| compound | space group | case | functional | result |
|---|---|---|---|---|
| orthorhombic Ti₃Sn | - | wavelength: 633, thickness: 10 | DFT (PBEsol) | mean absorption cross section per unit volume of a small sphere in water at wavelengths from 400 to 700 nm 14.8 μm² per μm³; mean absorption cross section per unit volume of a small sphere in water at wavelengths from 700 to 1350 nm 5.3 μm² per μm³; imaginary part of the interband dielectric function averaged over 800–2500 nm 45.7 |
| MnBe₂ | P6₃/mmc | - | DFT (r2SCAN) | mean absorption cross section per unit volume of a small sphere in water at wavelengths from 400 to 700 nm 14.5 μm² per μm³ |
| Sr₅Sn₃ | I4/mcm | - | DFT (r2SCAN) | mean absorption cross section per unit volume of a small sphere in water at wavelengths from 400 to 700 nm 17.0 μm² per μm³ |
| Ca₃Pd₂Ga₂ | Pbcm | wavelength: 633, thickness: 10 | DFT (PBEsol) | mean absorption cross section per unit volume of a small sphere in water at wavelengths from 400 to 700 nm 34.5 μm² per μm³; mean absorption cross section per unit volume of a small sphere in water at wavelengths from 700 to 1350 nm 4.1 μm² per μm³; imaginary part of the interband dielectric function averaged over 800–2500 nm 46.3 |
| K2Mg5Sn3 | I4/mmm | - | DFT (r2SCAN) | mean absorption cross section per unit volume of a small sphere in water at wavelengths from 400 to 700 nm 8.0 μm² per μm³ |
| Y₃IrGa₃ | Cmcm | wavelength: 633, thickness: 10 | DFT (r2SCAN) | mean absorption cross section per unit volume of a small sphere in water at wavelengths from 400 to 700 nm 21.1 μm² per μm³; mean absorption cross section per unit volume of a small sphere in water at wavelengths from 700 to 1350 nm 5.7 μm² per μm³; imaginary part of the interband dielectric function averaged over 800–2500 nm 36.1 |